Computed values

With DFT (r2SCAN), we obtain for TiBaTeO₆ (#149) a 298 K rms displacement ⟨u_c²⟩^(1/2) of barium atoms of 0.079 Å, a 298 K rms displacement ⟨u_⊥c²⟩^(1/2) of barium atoms of 0.106 Å, a 298 K rms displacement ⟨u_c²⟩^(1/2) of titanium atoms of 0.103 Å, a 298 K rms displacement ⟨u_⊥c²⟩^(1/2) of titanium atoms of 0.069 Å, a 298 K rms displacement ⟨u_c²⟩^(1/2) of tellurium atoms of 0.080 Å and a 298 K rms displacement ⟨u_⊥c²⟩^(1/2) of tellurium atoms of 0.065 Å. Calculations on TaPtMgO₆ (#102) with DFT (r2SCAN) yield a 298 K rms displacement ⟨u_c²⟩^(1/2) of oxygen atoms of 0.069 Å and a 298 K rms displacement ⟨u_⊥c²⟩^(1/2) of oxygen atoms of 0.077 Å. Calculations on Cd₅HgO₆ (#12) with DFT (r2SCAN) yield a Hg rms displacement from equilibrium along a, ⟨u_a²⟩^(1/2), at 298 K of 0.084 Å, a √⟨u_b²⟩ of Hg at 298 K of 0.082 Å, a 298 K rms displacement ⟨u_c²⟩^(1/2) of mercury atoms of 0.085 Å, a Cd rms displacement from equilibrium along a, ⟨u_a²⟩^(1/2), at 298 K of 0.082 Å, a √⟨u_b²⟩ of Cd at 298 K of 0.080 Å and a 298 K rms displacement ⟨u_c²⟩^(1/2) of cadmium atoms of 0.082 Å. With DFT (r2SCAN), we obtain for Zr₃CN₂ (#71) a N rms displacement from equilibrium along a, ⟨u_a²⟩^(1/2), at 298 K of 0.062 Å, a √⟨u_b²⟩ of N at 298 K of 0.061 Å and a 298 K rms displacement ⟨u_c²⟩^(1/2) of nitrogen atoms of 0.062 Å.